First-principles data

* Mg$_{2}$Zn$_{3}$CdSe$_{6}$ (P1): PBEsol avg. distance from Cd to its 4 NNs 2.621 Å
* MgZnCdO$_{3}$ (P1): r2SCAN avg. distance from Cd to its 4 NNs 2.192 Å
* MgCdSn$_{2}$P$_{2}$As$_{2}$ (P1): HSE06 avg. distance from Cd to its 4 NNs 2.624 Å
* KMgCdInSe$_{2}$S$_{2}$ (C2): r2SCAN avg. distance from Cd to its 4 NNs 2.651 Å, avg. distance from Mg to its 4 NNs 2.556 Å
* MgZn$_{2}$CdS$_{2}$Se$_{2}$ (Pm): r2SCAN avg. distance from Cd to its 4 NNs 2.566 Å, avg. distance from Zn to its 4 NNs 2.414 Å
* Cd$_{2}$ZnSe$_{3}$ (Cc): r2SCAN avg. distance from Cd to its 4 NNs 2.652 Å